Computed values

| Compound | Space group | System | Method | Remark | Result |
|---|---|---|---|---|---|
| monoclinic HfO2(001)/amorphous SiO2 stack | - | Hf atom (bonded to 6 O at 1.95 to 2.33 Å; 2.2 Å from the defect's centre; 1.1 Å into the monoclinic HfO2 from the interface) at an O vacancy (charge +1; spin moment 1 μB; 0.8 Å into the monoclinic HfO2 from the interface) in a stack | PBEsol ΔSCF on HSE06 geometries | atoms' shifts narrowly missed their lab check; one small model of the interface; the mean of any spin-split line; includes a move of the unpaired electrons, which photoemission may not show; the frozen core made Hf's shifts 21% too large in test molecules | ΔEB(Hf 4f) relative to the average inside defect-free monoclinic HfO2 0.05 eV |
| sandwich of non-crystalline HfO2 between tungsten (110) slabs enriched in oxygen by 6.2 atoms per nm² | - | Hf atom (bonded to 7 O at 2.04 to 2.50 Å; bonded to the added O; 3.2 Å into the amorphous HfO2 from the electrode's outer plane) at interstitial O (1.4 Å outside the electrode's outer plane) in a stack | PBEsol ΔSCF on r2SCAN geometries | atoms' shifts narrowly missed their lab check; one small model of the interface; the stack has a lower, rebuilt form; without the defect, a final state screened by an electron from the metal, up to 1 eV under the poorly screened one; a final state screened by an electron from the metal, up to 1 eV under the poorly screened one; the frozen core made Hf's shifts 21% too large in test molecules | Hf 4f binding energy shift with respect to the same atom without the defect 0.30 eV; initial-state component of the Hf 4f CLS vs. the same atom in the defect-free cell 0.16 eV; final-state relaxation contribution to the Hf 4f BE shift vs. the same atom with no defect 0.14 eV |
| amorphous HfO2 on amorphous InGaZn4O7 | - | Hf atom (bonded to 6 O at 1.92 to 2.41 Å; 2.5 Å from the defect's centre; 0.6 Å into the amorphous HfO2 from the interface) at an O vacancy with added NH (charge +6; 1.6 Å into the amorphous InGaZn4O7 from the interface) in a stack | PBEsol ΔSCF on HSE06 geometries | atoms' shifts narrowly missed their lab check; one small model of the interface; includes a wider rearrangement of the stack; an unsure alignment; atoms move off their sites; the passivant doesn't stay bonded at the defect; the frozen core made Hf's shifts 21% too large in test molecules | Hf 4f BE shift (reference: mean peak position inside the amorphous HfO2, defect absent) 0.35 eV; Hf 4f core-level shift in the initial-state approximation, relative to the average for atoms inside the amorphous HfO2 in the absence of the defect 0.32 eV; ΔBE(Hf 4f), final-state component, w.r.t. avg. BE inside defect-free a-HfO2 0.03 eV |
| HfO2-covered Si(001) | - | Hf atom (bonded to 5 O at 2.01 to 2.17 Å and 1 Hf at 3.46 Å; 2.0 Å from the defect's centre; 6.7 Å into the amorphous HfO2 from the interface) at an O vacancy (charge 0; 6.6 Å into the amorphous HfO2 from the interface) in a stack | r2SCAN ΔSCF on HSE06 geometries | atoms' shifts narrowly missed their lab check; one small model of the interface; a final state kept from drawing electrons into an empty level; the frozen core made Hf's shifts 21% too large in test molecules | Hf 4f BE shift (reference: mean peak position inside the amorphous HfO2, defect absent) -0.45 eV |
| a-HfO2-coated MoS2 monolayer | - | Hf atom (bonded to 5 O at 1.95 to 2.24 Å and 1 F at 2.18 Å; bonded to the added F; 2.3 Å into the amorphous HfO2 from the interface) at an O vacancy with added F (charge +1; 1.0 Å into the amorphous HfO2 from the interface) in a stack | r2SCAN ΔSCF on HSE06+D3(BJ) geometries | atoms' shifts narrowly missed their lab check; one small model of the interface; the frozen core made Hf's shifts 21% too large in test molecules | Hf 4f binding energy shift with respect to the same atom without the defect 0.69 eV |
| amorphous HfO2 between Ti3AlC(001) electrodes | - | Hf atom (bonded to 5 O at 2.04 to 2.14 Å and 1 F at 2.28 Å; bonded to the added F; 2.9 Å into the amorphous HfO2 from the electrode's outer plane) at F on O's site (1.8 Å into the amorphous HfO2 from the electrode's outer plane) in a stack | LAK ΔSCF on r2SCAN geometries | atoms' shifts narrowly missed their lab check; one small model of the interface; the stack's own moments are left out; without the defect, a final state screened by an electron from the metal, up to 1 eV under the poorly screened one; a final state screened by an electron from the metal, up to 1 eV under the poorly screened one; the frozen core made Hf's shifts 21% too large in test molecules | Hf 4f binding energy shift with respect to the same atom without the defect 0.11 eV |
| HfZrO4 | Pc, #7 | Vac_O–La_Zr complex, polar orthorhombic phase, Hf and Zr in alternate (001) planes, charge +1, on the O site with 2 Zr at 2.04 to 2.16 Å and 1 Hf at 2.13 Å, atom: Hf with 6 O at 2.02 to 2.15 Å, 2.4 Å from the defect | PBEsol ΔSCF on r2SCAN geometries | such values missed their lab check, which had only other elements; the frozen core may make Hf's shifts 10 to 20% too large | Hf 4f core-electron binding energy shift (ΔCEBE) relative to the pristine lattice 0.17 eV |
| monoclinic HfO2 | P21/c | interstitial W, charge +4, atom: Hf with 7 O at 2.01 to 2.34 Å and 1 W at 2.51 Å, 2.5 Å from the defect | r2SCAN ΔSCF | such values missed their lab check, which had only other elements; the ground state's spin is unsure; the frozen core may make Hf's shifts 10 to 20% too large | Hf 4f core-electron binding energy shift (ΔCEBE) relative to the pristine lattice -0.19 eV; Hf 4f BE shift due to initial-state effects, relative to the perfect lattice 0.16 eV; final-state contribution to the Hf 4f core-level shift relative to the perfect crystal -0.35 eV |
| a-HfO2-coated WSe2 monolayer | - | Hf atom (bonded to 6 O at 1.98 to 2.34 Å; 2.4 Å from the defect's centre; 2.5 Å into the amorphous HfO2 from the interface) at an O vacancy (charge +2; 1.5 Å into the amorphous HfO2 from the interface) in a stack | PBEsol ΔSCF on HSE06+D3(BJ) geometries | atoms' shifts narrowly missed their lab check; one small model of the interface; includes a wider rearrangement of the stack; the frozen core made Hf's shifts 21% too large in test molecules | Hf 4f BE shift (reference: mean peak position inside the amorphous HfO2, defect absent) 0.20 eV; Hf 4f core-level shift in the initial-state approximation, relative to the average for atoms inside the amorphous HfO2 in the absence of the defect 0.21 eV; ΔBE(Hf 4f), final-state component, w.r.t. avg. BE inside defect-free a-HfO2 -0.01 eV |
| Hf0.5Zr0.5O2/SiO2 on Si(001) | - | Hf atom (bonded to 1 H at 2.00 Å and 6 O at 2.06 to 2.28 Å; bonded to the added H; 4.8 Å into the amorphous Hf0.5Zr0.5O2 from the SiO2/Hf0.5Zr0.5O2 interface nearest the channel's upper face) at interstitial H (charge -1; 4.4 Å into the amorphous Hf0.5Zr0.5O2 from the SiO2/Hf0.5Zr0.5O2 interface nearest the channel's lower face) in a stack | HSE06 ΔSCF | atoms' shifts narrowly missed their lab check; one small model of the interface; includes a wider rearrangement of the stack; without the defect, a final state kept from drawing electrons into an empty level; a final state kept from drawing electrons into an empty level; the frozen core made Hf's shifts 21% too large in test molecules; not converged with the cell's size | Hf 4f binding energy shift with respect to the same atom without the defect -0.47 eV |
| o-Hf0.5Zr0.5O2(100) on a-SiO2 | - | Hf atom (bonded to 5 O at 1.94 to 2.16 Å; 2.3 Å from the defect's centre; 1.0 Å into the orthorhombic Hf0.5Zr0.5O2 from the interface) at an O vacancy (charge +2; 0.6 Å into the amorphous SiO2 from the interface) in a stack | r2SCAN ΔSCF on HSE06 geometries | atoms' shifts narrowly missed their lab check; one small model of the interface; the alloy is an ordered stand-in; includes a wider rearrangement of the stack; atoms move off their sites; the frozen core made Hf's shifts 21% too large in test molecules | Hf 4f binding energy shift with respect to the same atom without the defect 0.08 eV |
| HfO2/SiO2 gate stack on Si(110) | - | Hf atom (bonded to 7 O at 2.04 to 2.67 Å; 3.4 Å from the defect's centre; 2.3 Å into the amorphous HfO2 from the SiO2/HfO2 interface nearest the channel's upper face) at an O vacancy (charge +2; 3.5 Å into the amorphous HfO2 from the SiO2/HfO2 interface nearest the channel's upper face) in a stack | HSE06 ΔSCF | atoms' shifts narrowly missed their lab check; one small model of the interface; includes a wider rearrangement of the stack; atoms move off their sites; the defect has rebonded away from its first site; without the defect, a final state kept from drawing electrons into an empty level; a final state kept from drawing electrons into an empty level; the frozen core made Hf's shifts 21% too large in test molecules | Hf 4f binding energy shift with respect to the same atom without the defect 0.80 eV |